Computed values

When SrPbTi2O6 [P4/mmm] (-3% uniaxial strain along [001]) is calculated with WC (remark: doubtful), the average electron effective mass is 0.61 m0. We ran DFT-PBE on Mg3CdZn2Se6 [P3m1] (on the lattice of Mg3CdZn2S6) and found that its average electron effective mass is 0.15 m0. When GeZrSi2O8 [I-4m2] is calculated with DFT-PBE, the average electron effective mass is 0.38 m0. We ran LAK on LaBiAl2O6 [I-42m] (-1.5% uniaxial strain along [001], other dimensions held) and found that its average electron effective mass is 0.32 m0.